Computed values

| Crystal | Case | Theory | Remark | ⁶⁷Zn NQCC (C_Q) [MHz] |
|---|---|---|---|---|
| amorphous InGaZnO4 of low density (4.75 g/cm³) | Zn atom (bonded to 4 O at 1.90 to 2.21 Å), defect-free, quenched sample 2 | LAK on r2SCAN geometries | such values missed their lab check; a learned potential made the glass | 37.7 |